{"compound": "(11-20)-oriented InCu2AlO4 surface", "space_group": "P-3m1", "system": "slab thickness = 7.8 Å", "method": "r²SCAN", "electron affinity [eV]": 3.94}
{"compound": "(11-20)-oriented B2AsSb surface", "space_group": "R3m", "system": "slab thickness = 3.5 Å", "method": "HSE", "electron affinity [eV]": 3.83}
{"compound": "rock-salt TiC", "space_group": "Fm-3m", "method": "GGA-PBE", "formation energy from the elements [eV/atom]": -0.89, "observed": "formation enthalpy -183.5 kJ/mol (298 K)"}
{"compound": "BiSnSbTe4", "space_group": "R3m", "system": "2D sheet, number of layers: 2", "method": "DFT-LDA", "calculated min. direct gap [eV]": 0.431}
{"compound": "rock-salt BaS", "space_group": "Fm-3m", "system": "(110) surface, 9.1 Å film", "method": "PBE0@PBE", "ionisation energy [eV]": 4.96, "observed": "BaS (cubic, Fm-3m): ionisation energy 4.9 eV (298 K, photoelectric threshold)"}
{"compound": "NbMoN2", "space_group": "P-6m2", "system": "(11-20) surface, 5.9 Å film", "method": "GGA-PBEsol", "density of states within about 0.2 eV of the Fermi energy [states/eV per atom]": 0.455}
{"compound": "AlN", "space_group": "Fm-3m", "system": "(001) surface, 22.2 Å film", "method": "GGA-PBE", "electron affinity [eV]": 1.35, "observed": "AlN (phase not stated): electron affinity 1.9 eV (clean surface, approximate)"}
{"compound": "PtK2Cl4", "space_group": "P4/mmm", "system": "Sb_{Pt}, 16.7% Sb doping", "method": "HSE06@PBE", "remark": "doubtful", "calculated largest gap near EF [eV]": 1.732, "calculated E_gap (HOMO-LUMO) [eV]": 1.732, "total magnetic moment per cell [μB]": 1, "largest local spin magnetic moment μ_spin [μB]": 0.305}
{"compound": "(001)-oriented TaP4 surface", "space_group": "C2/c", "system": "slab thickness = 8.3 Å", "method": "GGA-PBEsol", "calculated VBM–CBM gap [eV]": 0.00}
{"compound": "CdSnTe2", "space_group": "R-3m", "method": "PET-MAD-S 1.6 (machine-learned potential)", "V/N [Å3/atom]": 30.2}
{"compound": "ordered GeSe1.5S0.5", "space_group": "P1", "method": "GGA-PBE", "conduction-band effective mass [m_0]": 0.34}
{"compound": "HfGeW2O10", "space_group": "Pmm2", "method": "GGA-PBEsol", "mean interatomic distance between germanium and its 7 nearest neighbouring atoms [angstrom]": 2.367}